Simulation summary

compound, symmetry, case, functional, result
tetragonal Cu1 O2 Sn1, "P4mm, #99", -, PBE+D3(BJ), average nearest-neighbor distance ⟨dNN⟩ 2.026 Å; unit cell dimension a 3.832 Å; mean bond length between the Cu site and its 4 nearest neighbours 1.948 Å
trigonal Hf5 N6 Nb1, "P-3m1, #164", +1% biaxial strain in the (0001) plane, DFT-r2SCAN, volume 11.5 Å3/atom